Simulation summary

1. FeSi in No. 221, substitutional rhenium on the iron site, site fraction 1/16: optB88-vdW density of states within about 0.4 eV of the Fermi energy 0.273 states/eV per atom
2. CsKAs2F8 in C2: PBEsol+D3(BJ) electron effective mass m* 1.76 m_e